Calculated properties

compound & symmetry & case & theory & frequency of the lowest Γ-point optical mode (negative values denote imaginary frequencies) [cm⁻¹] \\
\hline
hcp Fe & P63/mmc & +3% uniaxial strain along [11-20] & PET-OMAD-S (machine-learned potential) & 247.4 \\